First-principles data

AsIn4PSb2 in I-42m, In-site Mg (Mg_In), 1 out of 16 by r²SCAN+rVV10 -> calculated HOMO-LUMO energy gap ΔE_HL 0.000 eV
In6Sc5Ti in Immm by HISS -> DOS within ~0.4 eV of E_F 0.325 states/eV per atom, near-E_F spin polarization 25.60 %, maximum spin magnetic moment on a single atom 1.675 Bohr magnetons
AsIn5NP3(010) surface in Cm, 8.1 Å thick by DFT (PBEsol) -> ionization potential (IP) 5.27 eV
RuV4W in Cmmm by r2SCAN meta-GGA -> volume 13.6 Å3/atom
InIr2Nb2(100) surface in P4/mbm, 11.5 Å thick by DFT-LDA -> workfunction 4.51 eV
zinc gallium selenide (ZnGa2Se4) in P-42m, Se-site Bi (Bi_Se), 1 out of 16 by r²SCAN+rVV10 -> net spin magnetisation per cell 1 Bohr magnetons, maximum spin magnetic moment on a single atom 0.276 Bohr magnetons
CoPSe in Pca21, (010) surface, 11.1 Å film by r²SCAN+rVV10 -> calculated electronic band gap 0.80 eV
BiGaO3(001) surface in P2_1/c, 15.1 Å thick by r²SCAN+rVV10 -> surface energy 0.65 J m⁻²
SrHgSn in Cmc21, La substituting for Sr, 1 in 8 by r2SCAN meta-GGA -> DOS within ~0.4 eV of E_F 0.366 states/eV per atom
Te4Zr5 in I4/m, Te-site B (B_Te), 1 out of 12 by vdW-DF-C09 -> DOS within ~0.4 eV of E_F 0.735 states/eV per atom
Ga7P2Sb5 in Cm, neutral Ga-site vacancy (V_Ga) (site 7 of 7), 42-site supercell by PBEsol+D3(BJ) -> calculated HOMO-LUMO energy gap ΔE_HL 0.000 eV
RhRu4(10-10) surface in P-3m1, 9.3 Å thick by HSE06 hybrid DFT -> calculated electronic band gap 0.00 eV
Ca2O8SnTi2(100) surface in C2/m, 10.4 Å thick by r2SCAN meta-GGA -> ionization potential (IP) 3.93 eV
Fe4Pd3Pt2(100) surface in C2/m, 12.0 Å thick by r2SCAN meta-GGA -> DOS within ~0.2 eV of E_F 0.748 states/eV per atom, maximum spin magnetic moment on a single atom 3.400 Bohr magnetons
Ba2CaAg2S4 in C2/m, (010) surface, 6.1 Å film by vdW-DF-C09 (remark: doubtful: it includes the strain energy of another functional's geometry) -> surface energy 1.25 J m⁻²
GeS2Sc3, (001) thin film, ≈11-Å-thick layer, film plane {110} in the underlying cubic frame by DFT (PBEsol) -> workfunction 2.83 eV
H5KRb4(11-20) surface in R-3m, 8.3 Å thick by DFT-LDA (remark: doubtful: it includes the strain energy of another functional's geometry) -> surface energy 0.31 J m⁻²
GaInSe3(010) surface in Cc, 11.9 Å thick by r2SCAN meta-GGA -> electron affinity (EA) 4.45 eV
Mo2S3Se3Ta in Cm, 2D slab, layer count 2 by r²SCAN+D3(BJ) -> energy of cleavage 0.50 J m⁻²
Al2Au2BaMg(11-20) surface in P-3m1, 6.7 Å thick by HSE06 hybrid DFT -> DOS within ~0.2 eV of E_F 0.561 states/eV per atom
ScRhGe in Pnma, Ti substituting for Sc, 1 in 8 by PET-OMat-S (machine-learned potential) -> substitution energy 0.73 eV
silver gallium telluride (AgGaTe2) in P2_1/c, (010) slab, 4.1 Å thick by HSE06 hybrid DFT -> surface energy 0.17 J m⁻²
AlGaInSb3 in Pm by r²SCAN+rVV10 -> calculated largest energy gap near the Fermi level 0.563 eV, calculated HOMO-LUMO energy gap ΔE_HL 0.563 eV
Ge4Ni3Pt in Pm by DFT (PBEsol) -> volume 13.9 Å3/atom